DFT (r2SCAN) predicts that RbMo3Se3 (P63/m) has a volume of 25 Å³ per atom. r2SCAN+rVV10 gives AuCa2Sb (Fm-3m, #225) (NSP calculation) a formation energy of -1.0 eV per atom.